DFT results

[r2SCAN] orthorhombic Y2CuSn4 (Amm2), Mössbauer signal from 119Sn nuclei: mean isomer shift against CaSnO3 or SnO2 = 2.00 mm/s
[r2SCAN] monoclinic Rh2PtSn4 (C2/m), Mössbauer signal from 119Sn nuclei: mean isomer shift against CaSnO3 or SnO2 = 1.93 mm/s
[r2SCAN+rVV10] monoclinic La2SnTe (C2/c), Mössbauer signal from 119Sn nuclei: mean isomer shift against CaSnO3 or SnO2 = 2.00 mm/s
[r2SCAN] RhGaSn3 (C2/m), 119Sn Mössbauer spectrum: mean isomer shift against CaSnO3 or SnO2 = 2.32 mm/s